| Formula | System | Method | Remark | Result |
|---|---|---|---|---|
| the gas-phase reaction Hf(MeCp)2(CH3)2 + SiH3OH → Hf(OSiH3)(MeCp)2(CH3) + CH4 | second reactant: a molecular model of a lone silanol, in its smallest model; surface modeled: silica | ωB97X-D3(BJ) | - | H-O distance (reacting bond in the second reactant) 0.96 Å; H-O Mayer bond order (reacting bond in the second reactant) 0.94 |
| Mo(C6H6)* on the Si-terminated hexagonal MoSi2(10-11) surface | - | r2SCAN+rVV10//rev-vdW-DF2 | the same calculation in rev-vdW-DF2 missed its lab check | formation energy (against Mo(s), CH4(g) and H2(g)) 5.65 eV |
| CH3OH/Mo(321) | - | rev-vdW-DF2 | this method missed its lab check on binding energies | harmonic free energy of adsorption at 10 Pa (200 °C) 0.16 eV; harmonic free energy of adsorption at 10 Pa (300 °C) 0.39 eV; harmonic free energy of adsorption at 10 Pa (400 °C) 0.63 eV |
| WSi2 (tungsten disilicide) | surface step with line direction [1-11] on the (110) plane, C11b structure, unreconstructed, one layer high, from the vicinal (3 2 -1) surface with terraces 9.8 Å wide, lowest-energy edge termination in PBEsol at midway chemical potentials, whose least coordinated atom is Si with 5 neighbours, stoichiometric, for the W atom with 9 neighbours within 3.13 Å | DFT (PBEsol) | - | outward displacement from the bulk site (normal to the vicinal surface) -0.02 Å; mean change in its bond lengths from the bulk 0.0 %; centre of its occupied d states (relative to the Fermi level) -2.64 eV |
| unsupported (110) nanosheet comprising 7 cationic layers of orthorhombic Pca21-ZrO2 | polar along c, both faces bare | r2SCAN+rVV10 | not checked against measurements | effective coordination number in cation layer 1 (counted from the face with the higher vacuum level) 4.4; effective coordination number in cation layer 2 (counted from the face with the higher vacuum level) 6.6; effective coordination number in cation layer 3 (counted from the face with the higher vacuum level) 6.7; effective coordination number in cation layer 4 (counted from the face with the higher vacuum level) 6.7; effective coordination number in cation layer 5 (counted from the face with the higher vacuum level) 6.8; effective coordination number in cation layer 6 (counted from the face with the higher vacuum level) 6.6 |
| asymmetric 35.4° grain boundary (1 -4 1)/(-11 -4 5) (Σ27) in CsCl-type NiAl | - | DFT (PBEsol) | not checked against measurements | grain boundary energy 1.28 J/m² |
| oxygen vacancy in amorphous indium–gallium–zinc oxide (In:Ga:Zn atomic ratio 10:1:1) | mean over O[2In+1Zn] environments | r2SCAN meta-GGA | a learned potential made the glass; not checked against measurements | energy relative to the average O site (charge +2) 0.04 eV |
| substitutional Al on the Ru site at the Σ7(321)[-111] symmetric tilt grain boundary in CsCl-type RuAl | segregant areal density 1.0 nm^-2 | r2SCAN meta-GGA | - | shortest Al-Al distance 2.55 Å; shortest Al-Ru distance 2.59 Å; Bader charge of the Al solute 1.25 e; expansion normal to the boundary, relative to the clean one 0.02 Å |
| isolated neutral Sr–Cd atom pair | lowest-lying state found, measured from the free-atom dissociation limit | scalar-relativistic PBE0 | not checked against measurements | interaction energy (0.3 Å apart) 10799.3 eV; interaction energy (0.35 Å apart) 7377.1 eV; interaction energy (0.4 Å apart) 5188.3 eV; interaction energy (0.45 Å apart) 3656.6 eV; interaction energy (0.5 Å apart) 2658.7 eV; interaction energy (0.6 Å apart) 1521.2 eV |
| amorphous oxide of Ga and Zn in the atomic ratio 2:1 | O vacancy (charge +1; the missing O was bonded to 2 Ga and 2 Zn; nearest metals Ga at 2.2 Å, Ga at 2.3 Å, Zn at 2.4 Å, Zn at 2.6 Å and Ga at 3.5 Å) | HSE06 on r2SCAN geometries | not checked against measurements; a learned potential made the glass; this form is never the stable one in HSE06 | standard deviation of the whole ESR pattern from In, Ga and H hyperfine splittings 89.2 mT; standard deviation of the whole ESR pattern from In, Ga and H hyperfine splittings (without the nucleus that adds most) 2.3 mT; participation ratio of the spin (as a share of a cell of about 170 atoms) 0.029 |
| bilayer of α-In2Se3 (fourfold side down) on α-In2Se3 (fourfold side up) in AcBbA AbBcA stacking | out-of-plane pressure of 2 GPa, stacking labeled bottom to top, anions in uppercase | r2SCAN+rVV10 | not checked against measurements; a layer's own planes slip at some shifts, so it may keep its form only by symmetry | energy (enthalpy) relative to AcBbA BcCaB stacking 221.64 meV per unit cell; interlayer spacing between the facing atomic planes 3.562 Å |
| fluorite calcium fluoride | substitutional Na impurity at the Ca site (NaCa) | r2SCAN meta-GGA | - | distance from the Na atom to its nearest neighbour, F (charge 0) 2.26 Å; displacement of the Na atom from the lattice site (charge 0) 0.23 Å |
| F⁻-induced rupture of the Ge–Ge bond in the model SiGe cluster Ge(GeH3)(SiH3)(OH)-GeH3 in water | with 3 extra water molecules treated explicitly, 1 mol L⁻¹ etchant, direct pathway involving no adduct | ωB97M-V/SMD//B3LYP-D4 | this method missed its lab check; ωB97M-V's barriers for Ge and SiGe are far above those from measured etch rates | gas-phase electronic part of the Gibbs energy barrier at 25 °C 5.9 kJ/mol; continuum solvation part of the Gibbs energy barrier at 25 °C 78.8 kJ/mol; zero-point part of the Gibbs energy barrier at 25 °C -8.5 kJ/mol; thermal enthalpy part of the Gibbs energy barrier at 25 °C -0.6 kJ/mol; entropic (-TΔS) part of the Gibbs energy barrier at 25 °C 56.6 kJ/mol |
| Cl/GaAs(110) with 8.9 Cl atoms nm⁻² adsorbed on the originally clean surface | lateral cell area of 1.35 nm² | r2SCAN+rVV10 | a rebuilt layer, which a real surface needn't reach | mean Bader charge (added Cl bonded to 2 Ga) -0.61 e; mean Cl-Ga bond length (added Cl bonded to 2 Ga) 2.383 Å |
| wurtzite-phase AlN in which arsenic occupies 4.17% of the anion positions | Al48N46As2 supercell, cell relaxed to zero stress, no domain walls | DFT-LDA | not checked against measurements | elastic constant C11 371 GPa; elastic constant C12 140 GPa; elastic constant C13 104 GPa; elastic constant C33 364 GPa; elastic constant C44 107 GPa |
| sphalerite-structure Al0.75Sc0.25N:Gd (12.5 at.% of cations) | no applied stress, one SQS realization with cell contents Al30Sc12Gd6N48 | HSE06 on r2SCAN+rVV10 geometries | not checked against measurements | energy relative to the wurtzite phase 118.0 meV per formula unit |